In6NP4As (R3) by r²SCAN → volume 24.1 Å³/atom
Ga2AlPAs2 (P3m1, No. 156) by HSE → formation energy -0.55 eV/atom
silver copper fluoride (AgCuF6) (R-3, No. 148), +2.4% biaxial strain in the (11-20) plane, other dimensions held by TASK → largest spin moment on one atom 0.904 μB
Sn2CdS2Se (P3m1, No. 156) by GGA-PBEsol (remark: doubtful: the gap is so narrow that the bands may be crossed or inverted) → calculated smallest direct gap 0.063 eV
NaLi2N9 (C2/m) by GGA-PBEsol → volume 11.9 Å³/atom
V5Al intermetallic (P4/mmm, No. 123) by r²SCAN → density of states within about 0.2 eV of the Fermi level 0.954 states/eV per atom
niobium sulfide (NbS2) (C2/m, No. 12) by LDA+SOC → density of states within about 0.4 eV of the Fermi level 0.533 states/eV per atom
Cu2HgPbS4 (I-42m), -1% biaxial strain in the (001) plane by HSE (remark: without LO-TO splitting) → highest zone-center phonon 320 cm-1
CaPtZn2 intermetallic (P4/mmm, No. 123) by GGA-PBEsol → calculated band gap 0.00 eV
BaPdCuAl intermetallic (R3m, No. 160) by HSE → density of states within about 0.2 eV of the Fermi level 0.444 states/eV per atom, mean Fermi velocity 6.599 10⁵ m/s, elastic constant C11 101.3 GPa, elastic constant C12 51.76 GPa, elastic constant C13 22.39 GPa, elastic constant C33 73.40 GPa
strontium copper tin silicide (SrCuSn2Si) (I4mm, No. 107) by HSE12s (remark: without LO-TO splitting) → highest zone-center phonon 313 cm-1
Pd2AuSn intermetallic (Fm-3m, No. 225) by GGA-PBEsol → volume 16.5 Å³/atom
Ru3Cu2Al5 intermetallic (P4/mmm, No. 123) by r²SCAN → volume 13.2 Å³/atom
lithium cadmium thorium telluride (Li2CdThTe4) (P2/m, No. 10) by r²SCAN (remark: without LO-TO splitting) → highest zone-center phonon 251 cm-1
silver gallium telluride (AgGaTe2) (I-42d, No. 122) by HSE → calculated band gap 1.19 eV [lab value: band gap 1.32 eV (chalcopyrite, direct)]
ordered AlSe0.5S0.5 (P3m1, No. 156) by HSE06+D3 → calculated band gap 2.23 eV